Simulation summary

When monoclinic Sr3Pd2As4 (C2/m) is calculated with r2SCAN, the colour CIELAB (L*) is 70, the colour CIELAB (a*) is -2, the colour CIELAB (b*) is 3 and the colour CIELAB (C*) is 3.